Computed values

| Formula | Space group | Case | Method | Remark | Result |
|---|---|---|---|---|---|
| Hf2AlC MAX phase | P63/mmc | - | r²SCAN | - | E_f -0.80 eV atom⁻¹ |
| trigonal CMo2 | No. 164 | ε_biax = +1.5% in the (10-10) plane | AM05 | without LO-TO splitting | maximum zone-center phonon frequency (no LO-TO splitting) 633 cm⁻¹ |
| rhombohedral AlHf2N | No. 166 | - | HSE | - | calculated VBM–CBM gap 0.00 eV |
| tetragonal Ni2YSiP | No. 107 | - | MACE-MPA-0 (machine-learned potential) | - | atomic volume 14.7 Å³/atom |